- zincblende zinc selenide: PBE0 K_0 63 GPa [experiment: bulk modulus 61.8 GPa]